First-principles data

SiH3N(CH3)2 adsorbed on Si-terminated TaSi2(10-12) precovered with 17.7 Ta per nm², 1.53 nm² cell by rev-vdW-DF2 (remark: an adsorbed state may be short-lived; it may split as it lands; the layer has a lower arrangement that the search missed) → shortest interfacial N–Ta bond, adsorbate N to surface Ta 2.23 Å, shortest interfacial Si–Ta bond, adsorbate Si to surface Ta 2.61 Å, shortest interfacial H–Ta bond, adsorbate H to surface Ta 1.91 Å, C–N bond distance in the adsorbate 1.48 Å, N–Si bond distance in the adsorbate 1.91 Å, longest Si-H bond length in the adsorbate 1.71 Å
Ti(NMe2)4 adsorbed on bare θ-TaN(0001), ending in Ta, coverage 1.12 per nm², intact by rev-vdW-DF2 (remark: the surface is metastable, as it has a lower form; at best metastable, as a reacted form is lower in r2SCAN+rVV10) → closest bonding distance of adsorbate N to surface Ta 2.27 Å